DFT results

With PET-OMat-S (machine-learned potential), we obtain for ZrNi2Si2 (space group I4/mmm, tetragonal) (-0.75% equibiaxial strain in (110)) a lowest optical phonon at the zone centre (negative if imaginary) of 159.0 cm⁻¹. With DFT (LDA), we obtain for NbNi (space group P4/mmm) a lowest optical phonon at the zone centre (negative if imaginary) of 187.6 cm⁻¹. With HSE12s, we obtain for Y6In3PN2 (space group C2/m, monoclinic) a density of states within about 0.4 eV of the Fermi level of 0.367 states/eV per atom. Calculations on Zn6S3Se2Te (space group P3m1, trigonal) (+1.5% equibiaxial strain in (0001)) with DFT-HSE06 yield a volume of 22.9 Å³ per atom. Calculations on ordered W0.5Mo0.5Se1.5Te0.5 (space group P3m1, trigonal) with rVV10 yield a formation energy of -0.40 eV per atom. Calculations on LaSc2Zn (space group P4/mmm, tetragonal) with DFT-r2SCAN yield a formation energy of -0.16 eV per atom. Calculations on Hf2WPd (space group P4/mmm) with DFT-r2SCAN yield a lattice constant a of 3.316 Å, a lattice constant c of 6.600 Å, a density of 14.81 g/cm³, a mean distance to the nearest neighbour of 2.853 Å, a shortest distance from Hf to its first shell of neighbours of 2.838 Å and a longest distance from Hf to its first shell of neighbours of 3.402 Å. With DFT-HSE06, we obtain for TaGa2Al3 (space group P-4m2, tetragonal) (in the HfGa2Al3 lattice) (remark: without LO-TO splitting) a highest zone-center phonon frequency of 321 cm⁻¹. Calculations on LaZnSn2 (space group P4/nmm, tetragonal) with DFT-r2SCAN yield a volume of 26.0 Å³ per atom. With r2SCAN+rVV10, we obtain for ordered GeS0.5SeTe0.5 (space group P3m1, trigonal) (remark: without LO-TO splitting) a highest zone-center phonon frequency of 349 cm⁻¹. With DFT-r2SCAN, we obtain for inverse Heusler Fe2CoSi ((001) plane strained biaxially by +1.5%, remaining dimensions unchanged) a mean distance to the nearest neighbour of 2.434 Å, a shortest distance from Fe to its first shell of neighbours of 2.434 Å and a longest distance from Fe to its first shell of neighbours of 2.434 Å. Calculations on Zn4S3Se (space group Pmn21) with DFT-r2SCAN (remark: without LO-TO splitting) yield a highest zone-center phonon frequency of 330 cm⁻¹. Calculations on ordered ZnGeP1.5Sb0.5 (space group C2, monoclinic) (ε_[010] = -1.2%, uniaxial) with DFT-PBEsol yield an energy relative to the unstrained cell of 0.767 meV/atom and a uniaxial stress, positive in tension of -0.940 GPa. Calculations on PtCuAgZn (space group P4mm, tetragonal) with AM05 yield a density of states within about 0.2 eV of the Fermi level of 0.270 states/eV per atom and a mean Fermi velocity of 9.300 10⁵ m/s. With DFT (LDA), we obtain for TiW2Sn (space group Ama2, orthorhombic) a theoretical band gap of 0.00 eV. With MACE-MPA-0 (machine-learned potential), we obtain for TiPtCuAl (space group F-43m, cubic) (remark: without LO-TO splitting) a highest zone-center phonon frequency of 267 cm⁻¹. Calculations on GeC (germanium carbide) (space group P-6m2, hexagonal) (-3% equibiaxial strain in (0001)) with CHGNet 0.3.0 (machine-learned potential) (remark: without LO-TO splitting) yield a highest zone-center phonon frequency of 952 cm⁻¹. With DFT-PBEsol, we obtain for ordered CGe3.5Si1.5 (space group P3m1, trigonal) an elastic Debye temperature of 406.0 K. Calculations on BaNiGa (space group P63/mmc) with PBEsol+DMFT yield a largest lasting moment of a d shell in the paramagnet of 0.073 μB, a largest instantaneous moment of a d shell of 0.967 μB and a mass enhancement of the quasiparticles of 1.163. Calculations on ordered SrSn2Te2.5S0.5 (space group C2/m, monoclinic) with AM05 yield a mean electron effective mass of 0.15 electron masses. With DFT-r2SCAN, we obtain for HfZr3Cu2 (space group P4mm) (on the lattice of HfZr3Au2) a lowest optical phonon at the zone centre (negative if imaginary) of 56.39 cm⁻¹. Calculations on TeAsBr (space group P6_3mc, hexagonal) (in the TeAsCl lattice) with rVV10 yield a theoretical band gap of 0.64 eV. Calculations on TiNi3Pt (space group Cm, monoclinic) with SevenNet-l3i5 (machine-learned potential) yield a bulk modulus of 189 GPa. Calculations on ordered Ti2Si0.5Sn0.5 (space group C2/m, monoclinic) with DFT-HSE06 yield a volume of 16.6 Å³ per atom. Calculations on Hf4RhZn (space group P4/mmm, tetragonal) with DFT-PBEsol yield a density of states within about 0.2 eV of the Fermi level of 0.614 states/eV per atom, a shear modulus (Hill average) of 62.81 GPa, a Young's modulus (Hill average) of 163.5 GPa, an elastic constant C11 of 216.2 GPa, an elastic constant C12 of 102.4 GPa and an elastic constant C13 of 109.1 GPa. With AM05, we obtain for Ba2SeH2 (space group I4/mmm, tetragonal) a bulk modulus of 35 GPa. Calculations on ordered Cs0.5Rb0.5Li2As0.5P0.5 (space group Pmm2, orthorhombic) with rVV10+SOC yield a mean electron effective mass of 0.23 electron masses. Calculations on SrIn2O4 (space group Pnma) (-2% biaxial strain in the (010) plane) with DFT-PBEsol yield an energy relative to the unstrained cell of 8.496 meV/atom and a mean in-plane stress, positive in tension of -5.199 GPa. With DFT-HSE06, we obtain for CuGaCl4 (space group I-4, tetragonal) (-2% equibiaxial strain in (001)) a theoretical smallest direct gap of 3.876 eV. Calculations on HCoO2 (space group P2_1, monoclinic) with r2SCAN+rVV10 yield a density of 4.890 g/cm³, a mean distance to the nearest neighbour of 1.448 Å, a lattice constant a of 2.830 Å, a lattice constant b of 3.760 Å, a lattice constant c of 6.037 Å and a β of the conventional cell of 103.5 °. As measured, HCoO2 (NaHF2 type, R-3m) has a density of 4.92 g/cm³ (X-ray density, X-ray powder diffraction). With DFT-r2SCAN, we obtain for Lu4Au3Li (space group P4/mmm) (on the lattice of Y4Au3Li) (remark: without LO-TO splitting) a highest zone-center phonon frequency of 287 cm⁻¹. Calculations on Hg3PbS4 (space group P-43m) with TPSS (remark: doubtful: the cell and its end members may not have kept one structure) yield an energy of mixing from HgS and PbS in the F-43m structure of 17.32 meV/atom.